C15 Pt2La (space group Fd-3m) by DFT (PBEsol) => density of states within about 0.2 eV of the Fermi level 0.373 states/eV per atom